Computed values

wurtzite GaN (P63mc), Co on Ga's site, charge 0, spin 2, about Cs symmetry, nucleus: Co with 4 N at 1.94 to 1.96 Å, part of the defect and with the most spin; DD-PBE0 on HSE06 geometries (remark: transition-metal guests' couplings missed their lab check; the orbital term is left out, and may be large); isotropic hyperfine coupling constant of ⁵⁹Co: -124 MHz; ⁵⁹Co dipolar hyperfine term A_dip (A_∥ = A_iso + 2A_dip): 43.4 MHz
diamond cubic Si, interstitial Co (Co(i)), charge +1, spin 1, about Td symmetry, nucleus: Co with 10 Si at 2.42 to 2.74 Å, part of the defect and with the most spin; PBEsol on HSE06 geometries (remark: transition-metal guests' couplings missed their lab check; the orbital term is left out, and may be large); isotropic hyperfine coupling constant of ⁵⁹Co: -88.8 MHz; ⁵⁹Co dipolar hyperfine term A_dip (A_∥ = A_iso + 2A_dip): 0.00 MHz
monoclinic HfO2 (P21/c, no. 14), Co at the Hf position (CoHf), charge +2, spin 3/2, about C1 symmetry, nucleus: Co with 6 O at 1.84 to 1.97 Å, part of the defect and with the most spin; r²SCAN on HSE06 geometries (remark: transition-metal guests' couplings missed their lab check; a lower, rearranged state exists; the ground state is unsure; the orbital term is left out, and may be large; in a test radical the isotropic part was over 25% off the all-electron value); isotropic hyperfine coupling constant of ⁵⁹Co: -51.6 MHz; ⁵⁹Co dipolar hyperfine term A_dip (A_∥ = A_iso + 2A_dip): -46.8 MHz